DFT results

formula  symmetry  case  theory  remark  result
wurtzite AlN  P63mc  Y on Al's site, with the pure elements as reservoirs  rev-vdW-DF2 with HSE06 band edges  not converged with the cell's size; not checked against measurements  formation energy with Fermi level in mid gap 1.53 eV; most stable charge with Fermi level in mid gap 0.00 e
ZnTe  F-43m  intrinsic stacking fault on (111), under 3% tensile strain along the plane's normal, counting the work against that constant stress  LDA on r2SCAN geometries  not checked against measurements  fault energy 17.6 mJ/m²
amorphous HfF4  -  reaction Hf(HCOO)2* + 2 F* → Hf vacancy + HfF2(HCOO)2(g) at a top Hf atom (originally bonded to 6 F), 1.39 nm² cell  HSE06-D3(BJ)//r2SCAN+rVV10  not checked against measurements; one site of one small amorphous model  desorption energy of the etch product 3.41 eV
sapphire (Al2O3)  -  oxygen self-interstitial, net spin moment: 0 μB for charge 0, 1 μB for charge -1  HISS  one charge is never the lowest (negative U); such values missed their lab check  vertical photoionization energy (electron release from charge -1) 7.56 eV; vertical emission energy if radiative (hole capture at charge -1) 1.88 eV
a-InGaZnO (In:Ga:Zn = 1:4:1)  -  In atom (neighbours O at 2.08, 2.10, 2.13, 2.15 and 2.26 Å; nearest metal Ga at 3.10 Å; 6.3 Å from the defect) at an O vacancy holding one H (charge 0; as H on metal; the missing O was bonded to 3 Ga; nearest metals Ga at 1.8 Å, Ga at 2.0 Å, Ga at 2.3 Å, In at 2.9 Å and Zn at 3.1 Å)  LAK on r2SCAN geometries  not checked against measurements; a learned potential made the glass; the structure isn't a minimum in HSE06; the isotropic part lacks core polarization; this form is never the stable one in HSE06  isotropic ¹¹⁵In hyperfine coupling 46.5 MHz; principal ¹¹⁵In hyperfine value (smallest in size) 44.9 MHz; principal ¹¹⁵In hyperfine value (middle in size) 45.2 MHz; principal ¹¹⁵In hyperfine value (largest in size) 49.4 MHz
gaseous Fe(acnac)3  -  acnac: 4-methylamino-3-penten-2-onato  r2SCAN-D4//PBE0-D3(BJ)  a ground state's spin is unsure  energy of the sextet relative to the doublet 24.3 kJ/mol; energy of the quartet relative to the doublet 57.1 kJ/mol
gas-phase ion-pair process e⁻ + Re(OH)3 → Re(OH)2⁺ + OH⁻ + e⁻  -  -  ωB97M-V//ωB97X-D3(BJ)  not checked against measurements; includes a large, rough spin-orbit shift; a ground state's spin is unsure  thermochemical threshold energy at 0 K 9.91 eV
low-density a-InGaZnO4 model with ρ = 5.24 g·cm⁻³  -  In atom (neighbours O at 2.00, 2.04, 2.13 and 2.15 Å; nearest metal Ga at 3.07 Å; 5.13 Å from the defect) at an O vacancy (charge +1; the missing O was bonded to 1 In and 2 Zn; nearest metals Zn at 2.1 Å, Zn at 2.2 Å, In at 2.2 Å, Zn at 3.5 Å and In at 5.0 Å)  r2SCAN meta-GGA  a learned potential made the glass; this form is never the stable one in HSE06  net s spin on the atom (in its PAW sphere) 0.004 electrons; net p spin on the atom (in its PAW sphere) 0.000 electrons; net d spin on the atom (in its PAW sphere) 0.001 electrons
polar o-phase (Pca21) Hf0.5Zr0.5O2 (011) film with 6 layers of metal ions and vacuum on both sides  -  c-axis polarization, alternating hafnium and zirconium planes, uptake of 3 H2O per face, negative face gaining 1 H⁺ from the positive face, both per 37 Å² cell  r2SCAN+rVV10  not checked against measurements  polar displacement in the film's middle as a share of the bulk's (along the bulk's direction) 107 %; polar displacement of the cations relative to the anions in the film's middle (in-plane magnitude) 0.208 Å; polar displacement of the cations relative to the anions in the film's middle (toward the positive face) 0.227 Å
gaseous Nb(CH3CH(CH3)O)F4  -  -  ωB97X-D3(BJ)  -  dipole moment 4.71 D
gaseous IrOF4  -  name: tetrafluorooxoiridium  ωB97X-D3(BJ)  -  Hirshfeld charge on the Ir atom 0.85 e; Hirshfeld charge on the O atom -0.08 e; least positive Hirshfeld charge on one F atom -0.25 e; most positive Hirshfeld charge on one F atom -0.13 e; Hirshfeld spin population on the Ir atom 0.50; Hirshfeld spin population on the O atom 0.39
isolated system of one neutral scandium atom and one neutral lutetium atom  -  lowest state identified, spin-unrestricted SCF  scalar-relativistic Hartree-Fock  unlike r2SCAN's  net number of unpaired spins (0.35 Å apart) 4; net number of unpaired spins (0.9 Å apart) 4; net number of unpaired spins (1 Å apart) 2; net number of unpaired spins (2.2 Å apart) 2; net number of unpaired spins (2.4 Å apart) 2
gaseous Ge(NCO)4  -  name: tetrakis(isocyanato)germane  binary-encounter-Bethe (BEB) theory on Hartree-Fock orbitals with an ωB97M-V threshold  not checked against measurements  peak total electron-impact ionization cross section 17.3 Å²; electron energy at the peak of the ionization cross section 96 eV
gaseous Co(C2H4)  -  name: (ethylene)cobalt  PBE0-D3(BJ)//ωB97X-D3(BJ)  a ground state's spin is unsure  electronic energy of the quartet relative to the doublet -0.02 eV
clean Cu(111) surface  -  inhibitor layer of FC6H4NH2 (bound by FC6H4NH2 → C6H5NF* + ½ H2), 1.48 nm² supercell  r2SCAN+rVV10  this method missed its lab check on layers' densities and losses  reaction energy per added molecule (from 4 to 4.7 per nm²) -0.10 eV
splitting of chemisorbed CH3CH2CH2 into adsorbed CH3CH2CH and a hydrogen adatom on Si-terminated NiSi2(111)  -  -  RPBE//rev-vdW-DF2  not checked against measurements  reaction energy (each species adsorbed separately) 1.20 eV
the gas-phase dissociative electron attachment e⁻ + SiEtF2 → SiEtF + F⁻  -  -  r2SCAN-D4//ωB97X-D3(BJ)  not checked against measurements  thermochemical threshold energy at 0 K 2.20 eV
PbTi2C MAX phase  -  -  r2SCAN meta-GGA  not checked against measurements  ballistic conductance per area (across the (0001) plane) 0.284 ×10¹⁵ S/m²; ballistic conductance per area (across the (10-10) plane) 0.694 ×10¹⁵ S/m²; ballistic conductance per area (across the (11-20) plane) 0.690 ×10¹⁵ S/m²; ballistic conductance per area (across the (10-11) plane) 0.688 ×10¹⁵ S/m²; ballistic conductance per area (mean over all planes) 0.592 ×10¹⁵ S/m²
(2×2)-O/Ru(0001) (0.25 ML, hcp hollow)  -  Si atom (bonded to 4 Cl) of intact adsorbed SiCl4, coverage 0.99 × 10¹⁴ cm⁻²  r2SCAN ΔSCF on r2SCAN+rVV10 geometries  not checked against measurements; at best metastable, as a reacted form is lower  core-level Si 2p3/2 binding-energy shift (relative to Si bonded to 4 Cl in gaseous SiCl4, after adding the adsorbate-free surface's work function) -1.56 eV; initial-state part of the Si 2p3/2 shift (relative to Si bonded to 4 Cl in gaseous SiCl4, after adding the adsorbate-free surface's work function) 0.74 eV; final-state (screening) part of the Si 2p3/2 shift (relative to Si bonded to 4 Cl in gaseous SiCl4, after adding the adsorbate-free surface's work function) -2.30 eV
polar Pca2₁ phase of ZrO2 with 3.12 cat.% Al and F on 1.56% of anion sites  -  no applied stress, one quasirandom Zr31AlO63F supercell, single-domain homogeneous reversal, Pbcm-mediated, O crossing from one side of the cation planes to the other  DFT (PBEsol)  the same calculation in r2SCAN+rVV10 missed its lab check; real films switch at far lower fields  intrinsic coercive field from the path's steepest slope (forward) 12.5 MV/cm; intrinsic coercive field from the path's steepest slope (backward) 12.5 MV/cm
Ir_4 on clean β-Si3N4(0001)  -  most stable structure located, not reacted with the substrate  DFT (PBEsol)  the same calculation in r2SCAN+rVV10 missed its lab check; the surface is metastable, as it has a lower form  binding energy per atom against isolated adatoms (positive if bound) 0.15 eV; energy to detach one atom as an isolated adatom -0.31 eV; energy per atom relative to the bulk metal 1.36 eV; binding energy per atom against free atoms (positive if bound) 7.01 eV; energy to split into adsorbed clusters of 2 and 2 atoms -0.70 eV
wurtzite GaN  -  oxygen–vacancy defect pair (O_N–V_Ga), charge +1, spin 3/2, about Cs symmetry, nucleus: Ga with 4 N at 1.93 to 1.95 Å, 1.93 Å from the atom with the most spin  DD-PBE0 on HSE06 geometries  a state with opposed spins is lower; the ground state is unsure  quadrupole coupling eQVzz/h of ⁶⁹Ga 11.8 MHz; net spin on the atom (in its Voronoi cell) -0.004 electrons
cubic TiN(223) surface  Fm-3m  unreconstructed stepped surface with N-terminated (111) terraces, edge termination ranked second in stability by PBEsol at midpoint chemical potentials, minimum coordination number 3 (on Ti), N-deficient by 1.3 atoms per period vs. bulk and terraces  DFT (PBEsol)  not checked against measurements  surface energy (chemical potentials midway between the pure elements' limits) 3.4 J/m2
hexagonal BN  -  vacancy–vacancy defect pair (V_B–V_N), at the measured lattice, charge -1, spin 1/2, about C2v symmetry, nucleus: B with 3 N at 1.40 to 1.50 Å, 1.4 Å from the atom with the most spin, mean of 2 alike  HSE06 hybrid DFT  in a test radical the isotropic part was over 25% off the all-electron value  isotropic ¹¹B hyperfine coupling a 13.1 MHz; axial ¹¹B hyperfine coupling b (A∥ = a + 2b) 5.26 MHz
amorphous HfO2 with 6.7 OH per nm²  -  reaction [C6H6N]* + HfCl4 → Cl* + [C6H6N]HfCl3 at a full inhibitor layer of aniline (bound by aniline + OH* → C6H6N* + H2O; 4.2 per nm²), less one molecule per cell,, 1.19 nm² cell, gas at 10 Pa  transition-state theory on ωB97M-V//r2SCAN+rVV10  not checked against measurements; from a constrained structure, not a true saddle; one patch of a glass that a learned potential made; the products lie above the transition state; with estimated vibrations  log10 of the net rate per site in s⁻¹, ignoring competing reactions (150 °C) 2.2; log10 of the net rate per site in s⁻¹, ignoring competing reactions (250 °C) 1.5; log10 of the net rate per site in s⁻¹, ignoring competing reactions (350 °C) 1.0
V_O–2H complex near the interface of a-HfO2 on a-InGa3Zn2O8  -  within non-crystalline HfO2, 2.0 Å from interface no. 1  HSE06 hybrid DFT  one site in one model; one charge is only metastable; this method missed its lab check  transition level above valence band of amorphous InGa3Zn2O8 (+2/0) 3.78 eV
isolated slab with 7 metal-atom layers built from bulk P42/nmc ZrO2 in the (112) orientation  -  indexed with a = 3.6 Å, b = 3.6 Å, c = 5.2 Å, no adsorbates  r2SCAN+rVV10  this method missed its lab check  change from the bulk in the spacing between cation layers 1 and 2 (counted from the surface, mean of both faces) -16.5 %; change from the bulk in the spacing between cation layers 2 and 3 (counted from the surface, mean of both faces) 8.8 %; change from the bulk in the spacing between cation layers 3 and 4 (counted from the surface, mean of both faces) -1.5 %
gaseous Ga(NEt2)  -  name: (diethylamido)gallium  ωB97X-D3(BJ)  -  Ga-N distance 1.888 Å
the gas-phase dissociation SeH(OtBu) → Se(OtBu) + H  -  -  r2SCAN-D4//ωB97X-D3(BJ)  not checked against measurements  bond dissociation energy at 0 K 2.85 eV
monoclinic P21/c HfO2 with 3.12% anion-site N doping and 1.56% of O sites vacant for charge compensation  -  epitaxially matched to polar-phase (111) at +2% in-plane biaxial strain, oriented to minimize its own energy, Hf32O61N2 cell  r2SCAN+rVV10  -  volume per cation site 33.28 Å³; mean in-plane stress (positive if tensile) -3.0 GPa
gas-phase reaction Al(CH3)BrCl → AlCl + CH3Br  -  -  optB88-vdW//PBE0-D3(BJ)  the same calculation in ωB97M-V missed its lab check on main-group barriers  activation enthalpy at 298 K (one step) 362.0 kJ/mol
bare Co(0001) surface  -  ordered monolayer of the alkyne C14H26 (R-C≡CH → RCC* + ½ H2, R = dodecyl), packing density 3.81 molecules/nm², 1 per supercell  r2SCAN+rVV10 on rev-vdW-DF2 geometries  not checked against measurements; uncertain by about 0.2 μB  change in the ferromagnetic slab's spin moment on coating -0.3 μB per molecule